PET-OMAD-S (machine-learned potential) run on YTiNbIr2 (I-4m2) finished: bulk modulus K = 159 GPa
DFT-r2SCAN run on C10HgMn2O10 (P-1), at 3 GPa (remark: doubtful) finished: m_e* = 2.27 m_0
MACE-MPA-0 (machine-learned potential) run on Sr4ZnCdSn4O2S12 (P-4) finished: bulk modulus K = 37 GPa
vdW-DF2 run on C6H2B2Cl2O4 (P-1), at 6 GPa finished: calculated band gap = 2.96 eV
HSE06+D3 run on butter of arsenic (R-3), at 4 GPa finished: lowest zone-center optical phonon frequency (negative if imaginary) = 69.29 cm⁻¹
DFT-r2SCAN run on Fe2Pt7 (P-62m) finished: total magnetic moment per atom = 1.00 μB/atom
DFT-r2SCAN run on Cd5HgS3Se3 (P3m1) finished: direction-averaged hole mass m_h (harmonic mean) = 0.268 m_0
DFT-r2SCAN run on Ag3SCl2 (Immm) finished: formation energy = -0.39 eV/atom